First-principles data

DFT (PBEsol) run on Rb2MgCdF6 in Fm-3m, Hg substituting for Cd, 1 in 4 finished: energy of substitution = 2.41 eV
DFT (r2SCAN) run on Co3Ni5Ge8 in Pm finished: electronic DOS in a window of about ±0.4 eV centered on the Fermi energy = 0.357 states/eV per atom